C₃Si (#44) was studied in GFN1-xTB (tight binding), where its atomic volume equals 10 A^3/atom. ZrNbGa (I4/mmm) (+3% uniaxial strain along [110]) was studied in HSE06, where its density of electronic states g(E) within roughly 0.2 eV on either side of the Fermi level equals 0.688 states/eV per atom. Within GW (G0W0 from HSE06), CuTlBrI (#156) is found to have a calculated energy gap of 2.0 eV. Within WC, Mg₃Pb₂S₄Se (#160) (remark: doubtful: it includes the strain energy of another functional's geometry) is found to have a heat of formation of -0.9 eV atom⁻¹. Within PET-OMAD-S (machine-learned potential), In3B2SbAs4 (Imm2) (-3.6% uniaxial strain along [100], other dimensions held) is found to have an E(ε) − E(0) of 9.639 meV/atom and an axial stress under uniaxial loading (tensile positive) of -3.816 GPa. pyrochlore In₂Si₂O₇ (+2% biaxial strain in the (001) plane, other dimensions held) was studied in r²SCAN, where its average in-plane stress (tensile positive) equals 11.36 GPa. Within r²SCAN, ZnCoBa₂O₂S₂ (#156) (+3.6% biaxial strain in the (0001) plane) (remark: doubtful) is found to have an E(ε) − E(0) of 17.18 meV/atom. Within SevenNet-0 (machine-learned potential), Hf4C3O (R-3m) is found to have an elastic stiffness c44 of 106.5 GPa, an isotropic Poisson ratio (VRH) of 0.294, a longitudinal acoustic velocity (polycrystalline average) of 5.364 km/s, a polycrystalline shear wave velocity of 2.898 km/s and a Debye temperature (elastic) of 416.6 K. Within PBEsol, ScZn₂LiO₄ (#39) is found to have a harmonic mean of the directional hole effective masses of 2.681 m_0 and an energy difference ΔE with respect to the I4̄2m ordered configuration of 12.55 meV/atom. Within PBEsol+DMFT, Ga₃RhIr₂Zr₃ (#189) is found to have a largest long-lived d-shell local moment in the paramagnetic state of 0.026 μ_B, a largest instantaneous d-shell magnetic moment of 1.181 μ_B and a quasiparticle mass renormalisation of 1.016. Pb₃S₂Te (#12) (C2/m order) was studied in optPBE-vdW, where its atomic volume equals 30 A^3/atom. Within vdW-DF-C09, Bi₂LaO₄Cl (#123) (+1% biaxial strain in the (001) plane) is found to have a CBM effective mass of 0.27 m_0. IrRh2Co2Ni3 (Fmmm) was studied in PBEsol, where its calculated energy gap equals 0.0 eV. Within PBEsol, ordered Sc₀.₅Ga₀.₂₅Al₀.₂₅N (#82) is found to have a lowest optical-branch frequency at the BZ center (negative for an imaginary mode) of 221.4 1/cm, an average electronic part of the relative permittivity of 6.239, a zero-frequency electronic refractive index (directional average) of 2.498 and an optical birefringence (extraordinary minus ordinary) of -0.023. ordered SnMgS₀.₅Se₁.₅ (#156) was studied in PET-OMAD-S (machine-learned potential) (remark: without LO-TO splitting), where its highest optical phonon frequency at Γ equals 345 1/cm. RhRuMnGe (#216) (-2% biaxial strain in the (001) plane) was studied in r²SCAN, where its density of electronic states g(E) within roughly 0.2 eV on either side of the Fermi level equals 0.524 states/eV per atom, its Fermi-surface average of v_F equals 2.823 10⁵ m/s, its spin polarisation in the vicinity of the Fermi level equals 88.50 %, its largest single-site spin moment (m_max) equals 3.546 μ_B, its E(ε) − E(0) equals 10.95 meV/atom and its average in-plane stress (tensile positive) equals -6.351 GPa. Within r²SCAN, FeCr₃Ta₂ (#166) (remark: doubtful) is found to have an atomic volume of 14 A^3/atom. Within r²SCAN, CoNi4Ag3 (P4mm) (+1.5% biaxial strain in the (100) plane) is found to have a total magnetic moment per atom of 0.5 μB per atom. NbLa₃O₇ (#62) (+2.4% biaxial strain in the (100) plane, other dimensions held) was studied in PET-OMat-S (machine-learned potential), where its E(ε) − E(0) equals 12.63 meV/atom and its average in-plane stress (tensile positive) equals 5.138 GPa. Within PET-OMat-S (machine-learned potential), InCu₆Ag (#187) is found to have an elastic stiffness c44 of 27.76 GPa, an isotropic Poisson ratio (VRH) of 0.415, a longitudinal acoustic velocity (polycrystalline average) of 4.026 km/s, a polycrystalline shear wave velocity of 1.532 km/s and a Debye temperature (elastic) of 215.7 K. Within PBEsol, CuCo₄Ta (#216) (+3% biaxial strain in the (001) plane) (remark: doubtful) is found to have a total magnetic moment per atom of 0.5 μB per atom. A freestanding sheet of ordered Sn₀.₅Ge₀.₅S₂ (on the lattice of SnGeSe4) was studied in PBEsol, where its calculated direct gap E_g,dir equals 1.189 eV. Within MACE-MPA-0 (machine-learned potential), ordered Mg₀.₅Zn₀.₅Bi₂Se₄ (#160) is found to have an atomic volume of 30 A^3/atom. Ni₂VSe₆ (#12) (on the lattice of VNi2Te6) was studied in HSE12s, where its calculated energy gap equals 0.0 eV. Within PBEsol+SOC, Ir₂SrSiGe (#107) is found to have a calculated energy gap of 0.0 eV. WNbCN (#156) (at 9 GPa) was studied in r²SCAN, where its dilatation ΔV/V equals -2.601 %. Within LDA, ordered Sr₀.₅Ca₀.₅P₂O₄ (#8) is found to have a harmonic mean of the directional hole effective masses of 1.177 m_0. Within vdW-DF-cx, ordered TaMo₀.₅W₀.₅SiC₃ (#8) (-1.2% biaxial strain in the (001) plane) is found to have a calculated energy gap of 0.0 eV. InPd₂Pt₃ (#70) (at 10 GPa) was studied in LDA, where its density of electronic states g(E) within roughly 0.4 eV on either side of the Fermi level equals 0.807 states/eV per atom. Within PET-OMAD-S (machine-learned potential), Al₂CaSb₂ (#166) is found to have an atomic volume of 28 A^3/atom. Within r²SCAN, PdNbSi (#62) (-2.4% biaxial strain in the (010) plane) is found to have an atomic volume of 15 A^3/atom. Within PBEsol, Ta2CrGe3C6 (P3m1) (on the lattice of Ta2TiGe3C6) is found to have a density of electronic states g(E) within roughly 0.4 eV on either side of the Fermi level of 0.332 states/eV per atom, a spin polarisation in the vicinity of the Fermi level of 14.16 %, a G_VRH of 87.39 GPa, a modulus of elasticity (Hill average) of 221.9 GPa, an elastic stiffness c11 of 331.4 GPa and an elastic stiffness c12 of 96.65 GPa.